{"compound": "yttrium rhodium tin silicide Y₃Rh₉Sn₃Si₂", "space_group": "No. 189", "method": "r²SCAN", "number of electrons in occupied 4d states per Y atom": 2.0, "centroid of the occupied Y 4d PDOS (E_F = 0) [eV]": -3.01, "number of electrons in occupied 4d states per Rh atom": 8.4, "centroid of the occupied Rh 4d PDOS (E_F = 0) [eV]": -2.84, "number of electrons in occupied 5s states per Sn atom": 1.3, "centroid of the occupied Sn 5s PDOS (E_F = 0) [eV]": -8.56}
{"compound": "francium gadolinium selenide FrGdSe₄", "space_group": "No. 125", "method": "r2SCAN+rVV10", "electron effective mass m* [m0]": 0.53}